{"formula": "Ba2SiO2S2", "sg": "P2_1/m", "xc": "r²SCAN+D4", "remark": "doubtful", "directionally averaged hole effective mass (harmonic mean) [m_0]": 1.327}
{"formula": "HgZn4SSe4", "sg": "F222", "xc": "DFT-HSE06", "absorption edge at α = 10 μm⁻¹ [eV]": 2.815, "reflectivity at 589 nm [%]": 24.12, "index of refraction at 589 nm": 2.907, "extinction coefficient κ (λ = 589 nm)": 0.244, "index of refraction at 193 nm": 2.955, "extinction coefficient κ (λ = 193 nm)": 1.949}
{"formula": "NiAs-type CoS", "sg": "P63/mmc", "case": "(10-10) surface, 8.6 Å film", "xc": "MS-PBEl", "remark": "doubtful: it includes the strain energy of another functional's geometry", "specific surface energy [J m-2]": 0.58}
{"formula": "Sr2NbN3 (strontium niobium nitride)", "sg": "C2/c", "case": "Ta atom occupying a Nb lattice site, 1 in every 4 substituted", "xc": "DFT (LDA)", "remark": "doubtful: it includes the strain energy of another functional's geometry", "energy of substitution [eV]": -0.62}
{"formula": "Ca-Ni-Ga compound Ca3NiGa3", "sg": "P-1", "case": "Fe atom occupying a Ni lattice site, 1 in every 4 substituted", "xc": "DFT-PBEsol", "unit-cell parameter a [angstrom]": 4.188, "b lattice parameter [angstrom]": 5.884, "c-axis length [angstrom]": 13.77, "average of the 4 shortest interatomic distances from the doping site [angstrom]": 2.409, "relative change in volume per atom [%]": 0.162}
{"formula": "cobalt diselenide(001) surface", "sg": "Fd-3m", "case": "7.2 Å thick", "xc": "DFT-HSE06", "DOS within ~0.2 eV of E_F [states/eV per atom]": 0.413}
{"formula": "YTaN2 (yttrium tantalum nitride)", "sg": "R-3m", "case": "(10-10) facet, 5.6 Å thick", "xc": "PET-OMat-S (machine-learned potential)", "specific surface energy [J m-2]": 1.74}
{"formula": "Ba-Sr-Al compound BaSrAl4", "sg": "F-43m", "case": "K atom occupying a Sr lattice site, 1 in every 4 substituted", "xc": "SG4", "DOS within ~0.4 eV of E_F [states/eV per atom]": 0.518}
{"formula": "La-Zn-Sn compound La3Zn2Sn2", "sg": "Immm", "case": "neutral Sn vacancy defect, 35-atom simulation cell", "xc": "DFT-r2SCAN", "DOS within ~0.4 eV of E_F [states/eV per atom]": 0.846}
{"formula": "KFeS3 (potassium iron sulfide)", "sg": "R-3m", "xc": "PBEsol+DMFT", "largest local d moment surviving at long times in the paramagnet [μ_B]": 0.474, "largest instantaneous d-shell moment m_inst [μ_B]": 1.789}
{"formula": "FeCo2S4 (iron cobalt sulfide)", "sg": "I4_1/amd", "xc": "PBEsol+DMFT", "largest local d moment surviving at long times in the paramagnet [μ_B]": 1.060, "largest instantaneous d-shell moment m_inst [μ_B]": 2.080}
{"formula": "Na4TlI5 (sodium thallium iodide)", "sg": "Immm", "case": "(010) facet, 9.9 Å thick", "xc": "PET-MAD-S 1.6+D3(BJ) (machine-learned potential)", "specific surface energy [J m-2]": 0.18}
{"formula": "InPO4", "sg": "I-4", "case": "(100) surface, 7.8 Å film", "xc": "DFT (LDA)", "calculated electronic band gap [eV]": 3.26, "measured": "bulk InPO4 (orthorhombic, Cmcm): band gap = 4.5 eV"}
{"formula": "YFeCo3B (yttrium iron cobalt boride)", "sg": "P6/mmm", "case": "Al atom occupying a B lattice site, 1 in every 6 substituted", "xc": "DFT-r2SCAN", "unit-cell parameter a [angstrom]": 5.051, "c-axis length [angstrom]": 6.941, "average of the 6 shortest interatomic distances from the doping site [angstrom]": 2.262, "relative change in volume per atom [%]": 2.938}
{"formula": "Cr-Ni compound CrNi2", "sg": "I4/mmm", "case": "neutral Ni on the Cr site, 27-atom simulation cell", "xc": "DFT-r2SCAN", "mean outward displacement of first-shell atoms from the defect site [angstrom]": 0.013, "greatest distance moved by any host atom [angstrom]": 0.049}
{"formula": "Ta2AuAl", "sg": "I4/mmm", "case": "(100) surface, 5.8 Å film", "xc": "vdW-DF3-opt1", "electron work function [eV]": 4.32}
{"formula": "Pd2AsTe", "sg": "P2_1/c", "case": "Ge atom occupying an As lattice site, 1 in every 8 substituted", "xc": "DFT-r2SCAN", "energy of substitution [eV]": -0.20}
{"formula": "CaMgTaN3 (calcium magnesium tantalum nitride)", "sg": "P2_1/m", "case": "(100) facet, 11.5 Å thick", "xc": "vdW-DF2", "calculated electronic band gap [eV]": 0.65}
{"formula": "Sr-Rh-Ga compound Sr2RhGa", "sg": "R3m", "xc": "MGGAC", "DOS within ~0.2 eV of E_F [states/eV per atom]": 0.672}
{"formula": "YMoN3 (yttrium molybdenum nitride)", "sg": "P2_1/m", "case": "(110) facet, 11.9 Å thick", "xc": "DFT-HSE06", "E_vac − E_VBM [eV]": 6.05}
{"formula": "Sc-Pt-In compound Sc2Pt2In", "sg": "P4/mbm", "case": "(100) facet, 11.3 Å thick", "xc": "DFT-r2SCAN", "electron work function [eV]": 3.45}
{"formula": "CsRbBa2AsSb", "sg": "P4mm", "xc": "evGW0@r²SCAN", "calculated electronic band gap [eV]": 1.45}
{"formula": "Pt-Pd-Zn compound Pt3Pd2Zn4", "sg": "P-3m1", "case": "(11-20) facet, 8.5 Å thick", "xc": "DFT-PBEsol", "specific surface energy [J m-2]": 1.57}
{"formula": "Ca-La-Zn compound Ca2LaZn3", "sg": "P4/mmm", "xc": "PET-MAD-S 1.6 (machine-learned potential)", "G_VRH [GPa]": 21.68, "polycrystalline Young's modulus (Hill) [GPa]": 54.58, "stiffness matrix element C11 [GPa]": 55.16, "stiffness matrix element C12 [GPa]": 27.09, "stiffness matrix element C13 [GPa]": 28.27, "stiffness matrix element C33 [GPa]": 62.48}
{"formula": "Fe-Al compound FeAl6", "sg": "Cmcm", "case": "Na atom occupying an Al lattice site (site 2 of 3), 1 in every 24 substituted", "xc": "DFT-r2SCAN", "energy of substitution [eV]": 1.48}
{"formula": "SnGe2Se6", "sg": "C2/c", "xc": "PET-MAD-S 1.6+D3(BJ) (machine-learned potential)", "G_VRH [GPa]": 13.69, "polycrystalline Young's modulus (Hill) [GPa]": 34.26, "Poisson's ratio from the Hill-averaged bulk and shear moduli": 0.251, "longitudinal wave velocity of the polycrystalline aggregate [km s⁻¹]": 2.908, "transverse wave speed c_T in a polycrystalline solid [km s⁻¹]": 1.677, "Debye temperature from elastic constants [K]": 182.6}
{"formula": "Mn-Fe compound MnFe7", "sg": "I4/mmm", "case": "(100) facet, 3.9 Å thick", "xc": "MEAM (force field)", "specific surface energy [J m-2]": 2.20}
{"formula": "Hf5ZrN6 (hafnium zirconium nitride)", "sg": "Cm", "case": "neutral N vacancy defect (site 4 of 6), 36-atom simulation cell", "xc": "DFT-r2SCAN", "mean outward displacement of first-shell atoms from the defect site [angstrom]": 0.020, "greatest distance moved by any host atom [angstrom]": 0.079}
{"formula": "Sc4Ir2PdZn", "sg": "R-3m", "xc": "r²SCAN+SOC", "DOS within ~0.4 eV of E_F [states/eV per atom]": 0.502}
{"formula": "BaCu2InSe3S", "sg": "Cm", "xc": "DFT-r2SCAN", "mean atomic volume [Å3/atom]": 24.6}
{"formula": "In2SnS", "sg": "I-42d", "case": "(110) surface, 4.4 Å film", "xc": "DFT-r2SCAN", "specific surface energy [J m-2]": 0.31}
{"formula": "Ca2AlF8 (calcium aluminum fluoride)", "sg": "C2/m", "case": "(100) facet, 4.4 Å thick", "xc": "DFT (LDA)", "specific surface energy [J m-2]": 0.81}